DFT results

| formula | space group | case | theory | result |
|---|---|---|---|---|
| ZrTaMo2 | Fm-3m | on the lattice of ZrTaNb2 | DFT-r2SCAN | mean density of states in a window of roughly ±0.2 eV centred on EF 1.317 states/eV per atom; mean Fermi speed 4.803 10⁵ m/s |
| cubic CaMgScIn | F-43m, cubic | - | optB88-vdW | mean atomic volume 25 Å3/atom |